MACE-MPA-0 (machine-learned potential) gives orthorhombic Cu2CoPtAl4 (Cmmm) ((100) biaxial strain, ε = +2%) (remark: doubtful: it relaxed to a cell whose proportions differ from the given one's by over 8%) an energy relative to the unstrained cell of 2.284 meV/atom and a mean in-plane stress, positive in tension of 1.370 GPa.